DFT results

According to rev-vdW-DF2, the reaction Ir(Me-amd)* + H* → Ir* + HMe-amd* on Ir(111) (HMe-amd: N,N'-dimethylacetamidine, Me-amd: N,N'-dimethylacetamidinate) (remark: this method puts whole depositions too far uphill) has a reaction energy with each species adsorbed separately of 0.40 eV.

At the ωB97M(2)//PBE0-D3(BJ) level, the gas-phase reaction LaCl3(NHMe2) → LaCl3 + HNMe2 (remark: not checked against measurements) shows a BDE at 298 K of 139.6 kJ mol⁻¹.